First-principles data

[DFT-PBEsol] CoZn in Pmmn: lowest optical phonon at the zone centre (negative if imaginary) = 137.6 cm⁻¹
[DFT-PBEsol] TiWRu3Co3 in P-4m2, (100) plane strained biaxially by +1%: volume = 12.6 Å³ per atom
[DFT-PBEsol] Ag2InGaSeTe3 in P1, P1 configuration, 67% heteroatomic pairs (remark: doubtful: the gap is so narrow that the bands may be crossed or inverted): calculated band gap = 0.14 eV
[DFT-r2SCAN] Sc6MoO12 in R-3: density = 4.281 g/cm³, mean distance to the nearest neighbour = 1.996 Å, lattice constant a = 9.253 Å, lattice constant c = 8.752 Å, mean distance from the Sc site to its 6 nearest neighbours = 2.134 Å
[MACE-MPA-0 (machine-learned potential)] Y2Ni3SnGe4 in P-4m2: elastic constant C11 = 142.2 GPa, elastic constant C12 = 60.83 GPa, elastic constant C13 = 79.92 GPa, elastic constant C33 = 176.2 GPa, elastic constant C44 = -74.67 GPa
[DFT-r2SCAN] PbCdF4 in P4/mmm, at 20 GPa: electron effective mass = 0.44 electron masses
[PBEsol+DMFT] Fe5Pt3 in P4/mmm: calculated band gap = 0.00 eV
[DFT-PBEsol] Co2TiSi2 in I4/mmm: calculated band gap = 0.00 eV
[DFT-r2SCAN] Tb2O2S in I4/mmm (remark: doubtful): electron effective mass = 6.43 electron masses
[HSE12s] Pd4MnNi4 in I4/mmm: density of states within about 0.2 eV of the Fermi level = 0.237 states/eV per atom, spin polarisation near the Fermi level = -16.15 %, largest spin moment on one atom = 4.350 μB
[rev-vdW-DF2] Pt3PdTe8 in R-3m: formation energy = -0.31 eV per atom
[DFT-HSE06] SrSnTeO6 in P312: electron effective mass = 0.42 electron masses
[DFT-HSE06] Hf2ZnAl in Pmmm: bulk modulus = 110 GPa
[GLLB-SC] Mg2CdHgTe4 in I-4: electron effective mass = 0.16 electron masses
[MS-PBEl] Sc2O2Se in Immm: calculated band gap = 2.59 eV
[DFT-r2SCAN] LuCr2AlO6 in R3: bulk modulus = 215 GPa
[optB86b-vdW] C2N2Te4 in P2_1/c: hole mass (harmonic mean over directions) = 0.718 m_e
[r2SCANh] Cu2HgSnSSe3 in Cm, -1.5% strain along [001], no Poisson relaxation: calculated smallest direct gap = 0.380 eV
[DFT-r2SCAN] In2Al6AsPSb6 in Cm: volume = 28.7 Å³ per atom
[PET-OMat-S (machine-learned potential)] Mn4Co2GaSi in P-4m2, (001) plane strained biaxially by -1.2%: volume = 11.4 Å³ per atom
[DFT-r2SCAN] Mg6Te5Se in C2/m (remark: doubtful): hole mass (harmonic mean over directions) = 0.352 m_e
[DFT (LDA)] Au3AsSeS2 in Cm (remark: doubtful): density of states within about 0.2 eV of the Fermi level = 0.089 states/eV per atom
[DFT-PBEsol] Sr2Co2In in Immm, spins antiparallel between neighbouring (001) planes: magnetic moment = 0.00 μB per atom
[DFT-HSE06] CsRbK2Sr4Bi4 in I4mm, (001) plane strained biaxially by -1.6%: calculated smallest direct gap = 1.227 eV, hole mass (harmonic mean over directions) = 0.881 m_e, median energy of the optical transitions = 3.457 eV